Computed values

compound  case  method  remark  theoretical doping-induced band gap change between the host-like band edges [eV]
ZnO (P63mc) with Mg on 2.78% of the Zn sites (1.2×10²¹ cm⁻³)  periodic array of neutral dopants, at the undoped r2SCAN lattice, no spin-orbit coupling  DFT (r2SCAN)  the same calculation in HSE06 missed its lab check  0.065
P-4m2 Si3Ge doped with 1.5×10²¹ cm⁻³ Sb (12.5% of the Ge sites)  ordered alloy, periodically repeated neutral dopants, lattice constants fixed at the undoped r2SCAN values, no SOC  TASK on r2SCAN geometries  the same calculation in HSE06 missed its lab check  -0.183
Si (Fd-3m) substitutionally doped with 1.5×10²¹ cm⁻³ As (3.12 at.%)  periodically doped with neutral impurities, r2SCAN cell parameters from before doping, excluding SOC  HSE06 on r2SCAN geometries  this method missed its lab check  -0.047
2H-phase MoTe2 (P63/mmc) with 2.08% As-for-Te substitution (dopant concentration 5.4×10²⁰ cm⁻³)  layered bulk, neutral dopants in a periodic supercell, undoped r2SCAN+rVV10 lattice parameters, without SOC  TASK on r2SCAN+rVV10 geometries  the same calculation in HSE06 missed its lab check  -0.106
bulk SnO2 (P42/mnm) in which F substitutes for 3.12 mol% of the O (dopant density 1.7×10²¹ cm⁻³)  periodically doped with neutral impurities, r2SCAN cell parameters from before doping, excluding SOC  LAK on r2SCAN geometries  the same calculation in HSE06 missed its lab check  -0.084
beryllium-doped R3m InGaZnO4 with a dopant concentration of 1.4×10²¹ cm⁻³ (11.1% of the zinc sites)  crystalline, Ga and Zn in distinct layers, ordered neutral dopants, lattice constants fixed at pristine r2SCAN values, SOC neglected  HSE06 on r2SCAN geometries  this method missed its lab check  0.051
GaAs (space group F-43m) doped with Sn to 1.4×10²¹ cm⁻³ (6.25% substitution of Ga)  periodically doped with neutral impurities, r2SCAN cell parameters from before doping, excluding SOC  LAK on r2SCAN geometries  the same calculation in HSE06 missed its lab check  -0.066
Mg-doped ZnO (P63mc, 1.39% of Zn sites substituted, 5.9×10²⁰ cm⁻³)  periodically doped with neutral impurities, r2SCAN cell parameters from before doping, excluding SOC  TASK on r2SCAN geometries  the same calculation in HSE06 missed its lab check  0.040
GaAs:Sn (F-43m, N_Sn = 8.1×10²⁰ cm⁻³, 3.7% of Ga sites)  periodically doped with neutral impurities, r2SCAN cell parameters from before doping, excluding SOC  DFT (r2SCAN)  the same calculation in HSE06 missed its lab check  -0.035
SnO2 (P42/mnm) with Cl on 3.12% of the O sites (1.7×10²¹ cm⁻³)  periodic array of neutral dopants, at the undoped r2SCAN lattice, site symmetry mm2, no spin-orbit coupling  DFT (r2SCAN)  the same calculation in HSE06 missed its lab check; another form is close in energy, and other methods may prefer it  -0.005
ZnO (P63mc) with F on 2.08% of the O sites (8.8×10²⁰ cm⁻³)  periodic array of neutral dopants, at the undoped r2SCAN lattice, no spin-orbit coupling  DFT (r2SCAN)  the same calculation in HSE06 missed its lab check  -0.041
InGaZnO4 (R3m) with Zr on 11.1% of the Zn sites (1.4×10²¹ cm⁻³)  crystal with Ga and Zn in separate layers, periodic array of neutral dopants, at the undoped r2SCAN lattice, no spin-orbit coupling  LAK on r2SCAN geometries  the same calculation in HSE06 missed its lab check  0.176
SiGe (F-43m) with Al on 3.12% of the Ge sites (7.3×10²⁰ cm⁻³)  ordered alloy, periodic array of neutral dopants, at the undoped r2SCAN lattice, no spin-orbit coupling  DFT (r2SCAN)  the same calculation in HSE06 missed its lab check  -0.047
GaN (P63mc) with Ge on 2.08% of the Ga sites (9.2×10²⁰ cm⁻³)  periodic array of neutral dopants, at the undoped r2SCAN lattice, no spin-orbit coupling  HSE06 on r2SCAN geometries  this method missed its lab check  -0.127
4H-SiC (P63mc) with N on 1.56% of the C sites (7.6×10²⁰ cm⁻³)  periodic array of neutral dopants, site beside 4 Si (quasi-cubic), at the undoped r2SCAN lattice, site symmetry 3m, no spin-orbit coupling  DFT (r2SCAN)  the same calculation in HSE06 missed its lab check; another form is close in energy, and other methods may prefer it  -0.056
Ge (Fd-3m) with Sb on 0.781% of the Ge sites (3.4×10²⁰ cm⁻³)  periodic array of neutral dopants, at the undoped r2SCAN lattice, no spin-orbit coupling, conduction band edge taken at L  LAK on r2SCAN geometries  the same calculation in HSE06 missed its lab check  -0.008
InP (F-43m) with Be on 3.12% of the In sites (6.1×10²⁰ cm⁻³)  periodic array of neutral dopants, at the undoped r2SCAN+rVV10 lattice, no spin-orbit coupling  DFT (r2SCAN)  the same calculation in HSE06 missed its lab check  0.012
boron-doped R3m InGaZnO4 with a dopant concentration of 3.1×10²¹ cm⁻³ (25% of the indium sites)  Ga and Zn ordered into separate layers, periodic C_1h impurity centers in the neutral charge state, lattice vectors from r2SCAN before doping, SOC off  HSE06 on r2SCAN geometries  this method missed its lab check; the host is distorted throughout the cell; other states lie between the host-like edges  0.179
0.781 at.% Te-substituted Ge (Fd-3m, impurity density 3.4×10²⁰ cm⁻³)  regularly spaced neutral dopants, constrained to the pristine r2SCAN cell, no SO coupling, CBM assigned to the L point  HSE06 on r2SCAN geometries  this method missed its lab check; the band edge that is followed isn't the host's outermost in this method; dopant states pin the Fermi level, so the carrier count is an estimate  -0.050
titanium-doped R3m InGaZnO4 with a dopant concentration of 3.1×10²¹ cm⁻³ (25% of the gallium sites)  crystalline, Ga and Zn in distinct layers, ordered neutral dopants, lattice constants fixed at pristine r2SCAN values, SOC neglected  DFT (r2SCAN)  the same calculation in HSE06 missed its lab check; dopant states pin the Fermi level, so the carrier count is an estimate  0.310
P-4m2 Si3Ge doped with 1.5×10²¹ cm⁻³ B (4.17% of the Si sites)  ordered alloy, periodic array of neutral dopants, site beside 4 Si, at the undoped r2SCAN lattice, site symmetry -42m, no spin-orbit coupling  DFT (r2SCAN)  the same calculation in HSE06 missed its lab check; another form is close in energy, and other methods may prefer it  -0.097
P-4m2 Si3Ge doped with 1.5×10²¹ cm⁻³ Ga (4.17% of the Si sites)  ordered alloy, periodic array of neutral dopants, site beside 2 Si and 2 Ge, at the undoped r2SCAN lattice, site symmetry mm2, no spin-orbit coupling  HSE06 on r2SCAN geometries  this method missed its lab check; another form is close in energy, and other methods may prefer it  -0.121
2H-WSe2 (P63/mmc) with 6.25% of the Se atoms replaced by As (2.0×10²¹ cm⁻³)  layered bulk, neutral dopants in a periodic supercell, undoped r2SCAN+rVV10 lattice parameters, without SOC  LAK on r2SCAN+rVV10 geometries  the same calculation in HSE06 missed its lab check  -0.156
SiGe (space group F-43m) doped with N to 1.5×10²¹ cm⁻³ (6.25% substitution of Ge)  long-range-ordered alloy, periodic impurities in the neutral charge state, lattice vectors from r2SCAN before doping, defect point group 3m, SOC off  DFT (r2SCAN)  not checked against measurements; another form is close in energy, and other methods may prefer it; other states lie between the host-like edges  0.036